DFT results

WC gives Ga2GeS4 in R-3m, #166 a mean density of states in a window of roughly ±0.2 eV centred on EF of 0.148 states/eV per atom. AM05 predicts that Ga2PSb in P3m1, #156 (remark: doubtful) has a mean density of states in a window of roughly ±0.2 eV centred on EF of 0.044 states/eV per atom. DFT-LDA predicts that a 2D sheet of MoO6Te (remark: doubtful) has a mean density of states in a window of roughly ±0.2 eV centred on EF of 0.172 states/eV per atom. r2SCAN meta-GGA gives Co6NbW in P-6m2, #187 (ferromagnetically ordered) a mean density of states in a window of roughly ±0.2 eV centred on EF of 0.437 states/eV per atom, a spin polarisation near the Fermi level of -31.37 % and a largest single-site spin moment (m_max) of 0.731 μB. r2SCAN+SOC predicts that zinc-blende GaBi in F-43m has a mean density of states in a window of roughly ±0.2 eV centred on EF of 0.091 states/eV per atom. r2SCAN meta-GGA gives Ga3V2As3 in R32 a mean density of states in a window of roughly ±0.2 eV centred on EF of 0.405 states/eV per atom, a spin polarisation near the Fermi level of 18.10 % and a largest single-site spin moment (m_max) of 1.729 μB. r2SCAN meta-GGA gives SbSe3 in P4/mmm, #123 (sheared by +3.6% between the [001] and [100] axes) a mean density of states in a window of roughly ±0.2 eV centred on EF of 0.559 states/eV per atom, an elastic strain energy of 1.207 meV/atom and a σ_shear of 0.399 GPa. GGA-PBEsol predicts that a 2D sheet of CuO2Sn (remark: doubtful) has a mean density of states in a window of roughly ±0.2 eV centred on EF of 0.254 states/eV per atom. PBE+D3(BJ) gives β-In2Se3 in R-3m (+3% biaxial strain in the (0001) plane) a mean density of states in a window of roughly ±0.2 eV centred on EF of 0.123 states/eV per atom, an elastic strain energy of 13.80 meV/atom and an average of the two in-plane principal stresses (tension taken as positive) of 2.974 GPa. GGA-PBE gives Ti2Sn in P63/mmc (remark: doubtful) a mean density of states in a window of roughly ±0.2 eV centred on EF of 0.600 states/eV per atom. revPBE gives Pt3W4 in Fmm2, #42 (lattice parameters set to W4Ag3 values) a mean density of states in a window of roughly ±0.2 eV centred on EF of 0.781 states/eV per atom. GGA-PBEsol gives O2RuS2Sr2 in I4/mmm, #139 (biaxially strained by +1.5% in the (110) plane) a mean density of states in a window of roughly ±0.2 eV centred on EF of 0.528 states/eV per atom, a spin polarisation near the Fermi level of -33.36 %, a largest single-site spin moment (m_max) of 1.185 μB, an elastic strain energy of 4.157 meV/atom and an average of the two in-plane principal stresses (tension taken as positive) of 2.687 GPa. GGA-PBEsol gives As2BeGe in P3m1, #156 a mean density of states in a window of roughly ±0.2 eV centred on EF of 0.075 states/eV per atom. GGA-PBEsol predicts that BaAu2Se2 in I4/mmm (remark: doubtful) has a mean density of states in a window of roughly ±0.2 eV centred on EF of 0.044 states/eV per atom. GGA-PBE gives WMoN2 in P63/mmc (+1.5% uniaxial strain along [0001], other dimensions held) a mean density of states in a window of roughly ±0.2 eV centred on EF of 0.377 states/eV per atom. DFT-LDA predicts that ReSSe in R3m, #160 has a mean density of states in a window of roughly ±0.2 eV centred on EF of 0.697 states/eV per atom and a ⟨vF⟩ of 3.507 10⁵ m/s. AM05 predicts that CrN2Zr in P-6m2, #187 has a mean density of states in a window of roughly ±0.2 eV centred on EF of 0.570 states/eV per atom, a spin polarisation near the Fermi level of 32.20 % and a largest single-site spin moment (m_max) of 1.643 μB. optB88-vdW gives W2AuAl5 in P4/mmm (+1% biaxial strain in the (001) plane) (remark: doubtful) a mean density of states in a window of roughly ±0.2 eV centred on EF of 0.188 states/eV per atom. GGA-PBEsol gives C3HfNZr3 in R3m, #160 (biaxially strained by +1.6% in the (11-20) plane) a mean density of states in a window of roughly ±0.2 eV centred on EF of 0.165 states/eV per atom, an elastic strain energy of 10.30 meV/atom and an average of the two in-plane principal stresses (tension taken as positive) of 8.257 GPa. AM05 predicts that Mn2NCl in P3m1 has a mean density of states in a window of roughly ±0.2 eV centred on EF of 0.801 states/eV per atom, a ⟨vF⟩ of 1.887 10⁵ m/s, a spin polarisation near the Fermi level of 60.53 % and a largest single-site spin moment (m_max) of 2.944 μB. rev-vdW-DF2 gives Au2Ge2Te5 in P-3m1, #164 (uniaxial strain ∥ [1-100]: -0.8%) (remark: doubtful) a mean density of states in a window of roughly ±0.2 eV centred on EF of 0.407 states/eV per atom. DFT-LDA predicts that Co2PdPt in Pmmm, #47 (biaxially strained by -1.5% in the (001) plane) has a mean density of states in a window of roughly ±0.2 eV centred on EF of 1.225 states/eV per atom, a ⟨vF⟩ of 2.997 10⁵ m/s, a spin polarisation near the Fermi level of -65.34 % and a largest single-site spin moment (m_max) of 1.751 μB. r2SCAN+SOC gives Ge7Pb in P3m1, #156 (uniaxial strain ∥ [0001]: +2%) a mean density of states in a window of roughly ±0.2 eV centred on EF of 0.135 states/eV per atom. DFT-LDA predicts that AlGe2V in R3m, #160 (under 5 GPa) (remark: doubtful) has a mean density of states in a window of roughly ±0.2 eV centred on EF of 0.662 states/eV per atom. PBE+D3(BJ) gives copper a mean density of states in a window of roughly ±0.2 eV centred on EF of 0.294 states/eV per atom and a ⟨vF⟩ of 11.04 10⁵ m/s. DFT-LDA predicts that YAg3Si2 in P6/mmm has a mean density of states in a window of roughly ±0.2 eV centred on EF of 0.406 states/eV per atom. AM05 predicts that half-Heusler FeSbTi has a mean density of states in a window of roughly ±0.2 eV centred on EF of 1.200 states/eV per atom, a ⟨vF⟩ of 1.809 10⁵ m/s, a spin polarisation near the Fermi level of -64.52 % and a largest single-site spin moment (m_max) of 1.014 μB. rSCAN predicts that Mo2NbTa in Fm-3m, #225 has a mean density of states in a window of roughly ±0.2 eV centred on EF of 0.564 states/eV per atom and a ⟨vF⟩ of 8.277 10⁵ m/s. BLYP gives L11 CuPt in R-3m, #166 a mean density of states in a window of roughly ±0.2 eV centred on EF of 0.454 states/eV per atom and a ⟨vF⟩ of 7.081 10⁵ m/s. r2SCAN meta-GGA predicts that tantalum trialuminide in Cmmm, #65 has a mean density of states in a window of roughly ±0.2 eV centred on EF of 0.448 states/eV per atom and a ⟨vF⟩ of 5.860 10⁵ m/s. PBE+D4 gives Cu3Se2 in P-421m, #113 (biaxially strained by +2% in the (001) plane) a mean density of states in a window of roughly ±0.2 eV centred on EF of 0.831 states/eV per atom. GGA-PBE predicts that Sr2RuTiO6 in P4/mmm (at 8 GPa) has a mean density of states in a window of roughly ±0.2 eV centred on EF of 0.331 states/eV per atom.